ordered Ba₀.₅Sr₀.₅ [P6₃/mmc, hexagonal], neutral Sr_Ba center, 36-atom cell
functional: HSE
density of states within about 0.4 eV of the Fermi energy: 1.240 states/eV per atom

Pt₂SnVSe₈ [C2/m, monoclinic], two-dimensional (2D) nanosheet, 2 layers
functional: BEEF-vdW
valence band maximum below the vacuum level: 5.52 eV